First-principles data

| Crystal | Symmetry | Case | Method | Remark | Result | experiment |
|---|---|---|---|---|---|---|
| In7P3As4 | #160 | - | DFT-PBEsol | - | elastic constant C44 25.06 GPa; Poisson's ratio (Hill average) 0.294; Vickers hardness (empirical estimate) 4.309 GPa; longitudinal speed of sound in a polycrystal 4.314 km/s; transverse speed of sound in a polycrystal 2.329 km/s; elastic Debye temperature 258.1 K | - |
| Ru2N (ruthenium nitride) | #166 | at 8 gigapascals | DFT-PBEsol | - | volume 11 Å³ per atom | - |
| Be2PbZnTe4 (beryllium lead zinc telluride) | #156 | - | hybrid DFT (HSE06) | without LO-TO splitting | top optical phonon 433 cm⁻¹ | - |
| In4AsPBi2 | #82 | under biaxial strain of +1.5% in the (001) plane | DFT-PBEsol | - | volume 32 Å³ per atom | - |
| Mg2Si2PAs3 | #5 | - | DFT-PBEsol | doubtful | mean electronic relative permittivity 9.923; long-wavelength refractive index (mean over directions) 3.150 | - |
| ZnZr3Ti2 | P4/mmm | on the lattice of MgZr3Ti2 | WC | - | density of states within about 0.2 eV of the Fermi level 1.373 states/eV per atom | - |
| Pb2Sn2Te3Se | #8 | - | PET-OMAD-S (machine-learned potential) | - | volume 31 Å³ per atom | - |
| AlPSSe3 | #1 | - | DFT-PBEsol | - | theoretical band gap 1.2 eV | - |
| LaZr2NbO8 (lanthanum zirconium niobium oxide) | #82 | - | SevenNet-0+D3(BJ) (machine-learned potential) | - | volume 13 Å³ per atom | - |
| L12 Ni3Co | #221 | under biaxial strain of +2.4% in the (001) plane | r2SCAN+rVV10 | doubtful: the cells may be in different spin or electronic states, so their differences needn't come from the stated change | density of states within about 0.2 eV of the Fermi level 1.097 states/eV per atom; mean Fermi velocity 2.838 10⁵ m/s; spin polarisation near the Fermi level -75.51 %; largest spin moment on one atom 2.051 μB; energy relative to the unstrained cell 1.913 meV/atom; mean in-plane stress, positive in tension 2.171 GPa | unstrained Ni3Co (Fm-3m): ordered moment = 1.9 μB (for Co, neutron diffraction) |
| Mg-Ce-Sn compound MgCeSn | #139 | - | SevenNet-l3i5 (machine-learned potential) | - | elastic constant C11 81.85 GPa; elastic constant C12 52.13 GPa; elastic constant C13 35.61 GPa; elastic constant C33 91.98 GPa; elastic constant C44 -1.47 GPa | - |
| AlHf4N4 (aluminum hafnium nitride) | #87 | at 16 gigapascals | hybrid DFT (HSE06) | - | density of states within about 0.2 eV of the Fermi level 0.317 states/eV per atom | - |